{"formula": "palladium adatom on hafnium (0001)", "xc": "DFT (PBEsol)", "d_min(adatom–Hf) at the saddle point of the lowest-energy hopping path [Å]": 2.56, "transition-state height above the clean surface's topmost atom, for the lowest-barrier hop [Å]": 1.89, "absolute Hirshfeld spin moment of the adatom at the saddle point of the easiest hop [Bohr magnetons]": 0.00}
{"formula": "tetragonal NbP", "sg": "I4_1md", "case": "free-standing 0.67 nm thick (100) film, slab of 4 atomic layers, ordered H adlayer (2.6 atoms/nm²) on the top surface, 300 K, transport along [010], projected onto atomic spheres", "xc": "r2SCAN meta-GGA", "proportion of the total ballistic conductance G_bal in the hydrogen adlayer [%]": 0.1, "ballistic conductance projected onto layer 1 from the top (Nb + P), normalized to the total [%]": 29.2, "ballistic conductance projected onto layer 2 from the top (Nb + P), normalized to the total [%]": 20.2, "ballistic conductance projected onto layer 3 from the top (Nb + P), normalized to the total [%]": 20.9, "ballistic conductance projected onto layer 4 from the top (Nb + P), normalized to the total [%]": 29.6}
{"formula": "ferroelectric TaLiO3", "case": "platinum replacing lithium (Pt_{Li}), atoms exchanged with reservoirs of the pure elements", "xc": "HSE06 hybrid DFT", "remark": "a hybrid suits this metal reservoir poorly; not checked against measurements", "formation energy at the VBM for charge state -1 [eV]": 9.90}
{"formula": "zinc-blende-structure ZnS(110), clean", "case": "etch step NF3(g) → F (on 1 Zn) + NF2 (on 1 S) (NF3 breaking its N-F bond), periodic surface cell, 1.22 nm² in area", "xc": "r2SCAN+rVV10", "remark": "not checked against measurements", "energy barrier from the adsorbed state [eV]": 0.32, "energy of the TS referenced to the separated reactants [eV]": 0.03, "activation barrier in the reverse direction [eV]": 0.35, "maximum energy climb along the reaction path, from any state to a later one [eV]": 0.32}